Crystal  Space group  System  Method  Result
Tutton salt Tl2Ni(SO4)2·6H2O  -  -  r2SCAN+U  rms vibrational amplitude of Tl in the a direction at 298 K 0.178 Å; rms displacement of Tl along the b axis at 298 K 0.175 Å; Tl c-axis RMS displacement at 298 K 0.181 Å; rms vibrational amplitude of Ni in the a direction at 298 K 0.128 Å; rms displacement of Ni along the b axis at 298 K 0.127 Å; Ni c-axis RMS displacement at 298 K 0.122 Å
YZnAsO  P4/nmm  evaluated at temperature T = 300 K  r²SCAN  lattice thermal conductivity 5.4 W/m·K; lattice thermal conductivity κl in the absence of isotopic disorder 5.4 W/m·K; polycrystalline lattice thermal conductivity (100 nm grain size) 3.9 W/m·K; lattice heat diffusivity 2.5 mm²/s; CV per unit volume 2.15 MJ/(m³ K); heat-capacity-weighted anharmonic linewidth-to-frequency ratio in percent 2.4
SrUO4  R-3m  at 300 K  r²SCAN  median MFP of heat-carrying phonons 20 nm; thermal-conductivity-weighted median phonon group velocity 2.8 km s⁻¹; τ_median of heat-conducting phonons 7.3 ps
Eu2BN2Br  R-3m  evaluated at temperature T = 300 K  r²SCAN  50% thermal conductivity accumulation frequency 58 cm-1; 90% thermal conductivity accumulation frequency 91 cm-1
Y2B3C2  Cmmm  -  r²SCAN  ħω_p,a 4.5 eV; Drude plasma frequency along b 5.5 eV; plasma frequency ωp along c 4.1 eV
Sr3MgGeN4  Pnna  -  r²SCAN  minimum Ge–N interatomic distance 1.90 Å; minimum Mg–N interatomic distance 2.08 Å; minimum Sr–N interatomic distance 2.59 Å
Cs3AuTe2  R-3c  -  r2SCAN+rVV10  phonon free energy Fph(50 K) 8 meV atom⁻¹; phonon free energy Fph(100 K) -6 meV atom⁻¹; phonon free energy Fph(200 K) -50 meV atom⁻¹; phonon free energy Fph(298 K) -106 meV atom⁻¹; phonon free energy Fph(600 K) -323 meV atom⁻¹; phonon free energy Fph(1000 K) -671 meV atom⁻¹
CsErS2  R-3m  at 600 K  r2SCAN+rVV10  50% thermal conductivity accumulation frequency 48 cm-1; 90% thermal conductivity accumulation frequency 109 cm-1